{"formula": "tetragonal Tb-Ni-In compound Tb₂Ni₂In", "sg": "P4/mbm", "xc": "r²SCAN", "In NQCC (absolute value) [MHz]": 163, "maximum indium nuclear quadrupole resonance (NQR) frequency [MHz]": 27.1}
{"formula": "hexagonal calcium magnesium copper phosphide (Ca₂Mg₂CuP₃)", "sg": "P6₃/mmc", "xc": "r²SCAN", "Mg NQCC (absolute value) [MHz]": 2.88, "maximum magnesium nuclear quadrupole resonance (NQR) frequency [MHz]": 0.863, "main component Vzz of the EFG tensor at Cu [×10²¹ V/m²]": 9.09, "EFG asymmetry (Cu)": 0.00, "Cu NQCC (absolute value) [MHz]": 48.4, "maximum copper nuclear quadrupole resonance (NQR) frequency [MHz]": 24.2}